Calculated properties

CoAgRu6 [P2/m] | WC | net moment 0.18 μB/atom